First-principles data

compound & symmetry & functional & G-modulus [GPa] & Young's modulus E [GPa] \\
\hline
Zr2NiAs2 & P63/mmc & r2SCAN+rVV10 & 76 & 195 \\
Y4SbSe3 & I4/mmm & DFT (PBEsol) & 38 & 99 \\